DFT results

BaCu2SnGe in I4mm by optB88-vdW => N(E) within ~0.2 eV of E_F 0.392 states/eV per atom
V7Cu in Im-3m by BEEF-vdW => average volume per atom 13 Å³ per atom
SnMgSSe, ultrathin sheet, +2.25% in-plane biaxial strain by vdW-DF-cx => lowest q = 0 optical phonon frequency ν_opt (minus sign if imaginary) 30.65 cm⁻¹
PtNi7 in P-6m2 by GGA-PBEsol => enthalpy of formation 0.0 eV/atom
Pb5GeO8 in P-1 by LAK (remark: doubtful) => average electron effective mass 1.36 m_0
NbSeSH in R3m, uniaxially strained by -1.5% along [11-20] by r²SCAN+D3(BJ) => average volume per atom 16 Å³ per atom
Mn3FeCo2Ni6 in Pmm2, -2% biaxial strain parallel to (001) by HISS => net spin moment 1.8 μ_B/atom
SrPbTe2 in P4/mmm by SG4 => average volume per atom 35 Å³ per atom
Cd5Zn2Te7 in R3m by r²SCAN => enthalpy of formation -0.5 eV/atom
FeGa2 in Fddd by HSE06 => theoretical min. direct gap 1.140 eV
Sc5In4Sn in P4/mmm, on the lattice of Sc5In4Ga by r²SCAN => average distance from each atom to its closest neighbor 3.091 Å, mean bond length between the Sn site and its 12 nearest neighbours 3.133 Å
Pb2SnTiO6 in Fm-3m by GGA-PBEsol => average electron effective mass 0.28 m_0